First-principles data

According to r²SCAN, Al₄ZnLa₅ (space group P4/mmm) has a bulk resistivity times mean free path along the axis where the product is largest of 32.0 ×10⁻¹⁶ Ω m². According to r²SCAN, Zr12TaIn3 (space group P4/mmm) has a 5p-projected electron count per In site in the occupied bands of 2.5 and an indium 5p band centre (filled states only, Fermi level at zero) of -2.32 eV. According to r²SCAN, La6C2O3N (space group C2/m) has a plasma energy of 3.05 eV, a root-mean-square Fermi velocity of 6.10 ×10⁵ m/s, a ρλ of 32.7 ×10⁻¹⁶ Ω m², a minimum plasma energy ħω_p of 2.91 eV, a largest principal plasma frequency of 3.30 eV and a resistivity × MFP along the best axis of 28.8 ×10⁻¹⁶ Ω m². According to r2SCAN+rVV10, C7H7ClN4 (space group P21/c) has a minimum carbon–hydrogen bond distance d_min of 1.07 Å, a minimum carbon–nitrogen bond distance d_min of 1.15 Å and a minimum hydrogen–chlorine bond distance d_min of 2.34 Å. At the r2SCAN+rVV10 level, Zn₃SrSb₃ (space group R-3) shows a N(E_F) with SOC of 0.30 per eV per atom. According to r²SCAN, Sr3Ce2ZrN6 (space group C2/m) has an average electron effective mass of 0.72 m_e. At the r²SCAN level, Zn₈Au₆Ge (space group R-3) shows a ⟨q_Bader⟩(Au) of -0.81 e, a ⟨q_Bader⟩(Zn) of 0.56 e and a ⟨q_Bader⟩(Ge) of 0.38 e. At the r2SCAN+rVV10 level, PuLiKBr₆ (space group P-31c) shows an ab-plane hole mass of 2.8 m_e and a c-axis hole effective mass of 15 m_e. According to r²SCAN, GaPt₅Sc (space group P4/mmm) (remark: metallic, and in good metals electrons carry most of the heat) has a B/G ratio of 2.42, a longitudinal sound velocity of 4.38 km s⁻¹, a S-wave velocity V_S of 2.26 km s⁻¹, an average elastic wave velocity v_m of 2.53 km s⁻¹, a Debye temp. of 298 K and a minimum lattice contribution to the thermal conductivity of 0.78 W/m·K. According to r²SCAN, GaPdMgSc (space group F-43m) (remark: metallic, and in good metals electrons carry most of the heat) has a B/G ratio of 2.62, a longitudinal sound velocity of 4.90 km s⁻¹, a S-wave velocity V_S of 2.47 km s⁻¹, an average elastic wave velocity v_m of 2.77 km s⁻¹, a Debye temp. of 318 K and a minimum lattice contribution to the thermal conductivity of 0.82 W/m·K. At the r2SCAN shifted to the HSE06 gap level, SnZnP₄O₁₂ (space group C2/c) shows a refractive index in the long-wavelength limit of 1.69, an optical permittivity ε_opt of 2.87, a real part of the complex refractive index at 589 nm of 1.72, an optical anisotropy Δn in the long-wavelength limit of 0.047, a double refraction for 589 nm light of 0.052 and an Abbe coefficient of 39. According to r²SCAN, Sc2MgRh4Ga (space group R-3m) has a plasma energy of 4.33 eV, a root-mean-square Fermi velocity of 5.61 ×10⁵ m/s, a ρλ of 15.7 ×10⁻¹⁶ Ω m², a minimum plasma energy ħω_p of 4.31 eV, a largest principal plasma frequency of 4.33 eV and a resistivity × MFP along the best axis of 15.5 ×10⁻¹⁶ Ω m². According to r2SCAN shifted to the HSE06 gap, PbHg2ZnF8 (space group P2/m) has an index of refraction at 589 nm along a principal axis tilted 26° from a of 1.76, a refractive index at 589 nm for light polarized along b of 1.80 and a refractive index (589 nm, 24° from c) of 1.80. At the r²SCAN level, Pt₇Ni₅ (space group C2/m) shows a DOS at E_F of 0.92 per eV per atom. According to r2SCAN+rVV10, WBa₂S₅ (space group I4mm) has a V/N of 27.0 Å³ per atom. At the r²SCAN level, AuRhV₃ (space group I4mm) shows a bulk resistivity times mean free path along the axis where the product is largest of 17.4 ×10⁻¹⁶ Ω m². At the r2SCAN+U level, Co₂Li₆OF₁₁ (space group P1) shows a volume magnetization μ_0M of 0.058 T. According to r²SCAN, Ti3GaC (space group Pm-3m) has a ΔE_f of -0.70 eV atom⁻¹. According to r²SCAN, In₃V₄Sc₂C₃ (space group C2/c) has a ΔE_f of -0.55 eV atom⁻¹. According to r2SCAN+rVV10, C₁₈H₁₄ClNO₄ (space group P-1) has a ΔE_f of -0.21 eV atom⁻¹. According to r²SCAN, Mg5Rh6Sb (space group Immm) has a hyperbolic window width of 0.00 eV and an average interband ε₂ between 800 and 2500 nm of 25. According to r²SCAN, Cd₃As₂O₈ (space group P2₁/c) has a calculated bandgap energy of 2.39 eV. According to r²SCAN, SmN (space group Fm-3m) (remark: 4f levels left out) has a pressure coefficient of the band gap dE_g/dP of -12.9 meV/GPa, a calculated volume deformation potential of the band gap a_V of 2.03 eV, a calculated change in the smallest direct energy gap per unit volumetric strain of 3.14 eV and a bulk modulus of 158 GPa. According to r²SCAN, ZrLa₆O₁₂ (space group R-3) has a logarithmic volume derivative of the magnetic moment of 0.22 and a bulk modulus of 132 GPa. At the r²SCAN level, TlLiKBr₃ (space group P2₁/m) shows a band gap E_g neglecting spin-orbit coupling (r2SCAN) of 4.02 eV. At the r2SCAN+rVV10 level, ordered Cs₀.₂₅Rb₀.₇₅Br (space group Pm-3m) shows a minimum cesium–bromine bond distance d_min of 3.48 Å and a minimum rubidium–bromine bond distance d_min of 3.48 Å. According to r²SCAN, BiAg₂Mg (space group P4/mmm) (remark: metallic, and in good metals electrons carry most of the heat) has a B/G ratio of 4.72, a longitudinal sound velocity of 3.11 km s⁻¹, a S-wave velocity V_S of 1.27 km s⁻¹, an average elastic wave velocity v_m of 1.43 km s⁻¹, a Debye temp. of 154 K and a minimum lattice contribution to the thermal conductivity of 0.41 W/m·K. According to r²SCAN, Mg2PdZn2 (space group C2/c) has a σ_abs/V for a small spherical nanoparticle in water at λ = 400–700 nm of 17 μm²/μm³ and a σ_abs/V for a small spherical nanoparticle in water at λ = 700–1350 nm of 2.6 μm²/μm³. At the r²SCAN level, AlPd₄Y₅ (space group P4/mmm) shows a plasma energy of 4.69 eV, a root-mean-square Fermi velocity of 5.76 ×10⁵ m/s, a ρλ of 13.8 ×10⁻¹⁶ Ω m², a minimum plasma energy ħω_p of 3.66 eV, a largest principal plasma frequency of 5.13 eV and a resistivity × MFP along the best axis of 11.6 ×10⁻¹⁶ Ω m². At the r²SCAN level, Zn2P2O7 (space group C2) shows a V_zz at the Zn nucleus of 5.52 ×10²¹ V/m², a zinc electric field gradient (EFG) asymmetry parameter of 0.89, an unsigned quadrupole coupling constant (QCC) of Zn of 16.3 MHz, a highest nuclear quadrupole resonance frequency of zinc of 4.39 MHz, a V_zz at the P nucleus of 4.60 ×10²¹ V/m² and a phosphorus electric field gradient (EFG) asymmetry parameter of 0.86. According to r²SCAN, Sn₃PdLa₄ (space group Pmm2) has a volume magnetization μ_0M of 0.004 T and a degree of spin polarisation at the Fermi energy of 5 %. According to r2SCAN+rVV10, ThTlLiS₃ (space group Cmcm) has a conduction-band effective mass along a of 0.91 m_e, a conduction-band effective mass along b of 1.3 m_e and an electron mass parallel to the c-axis of 1.9 m_e.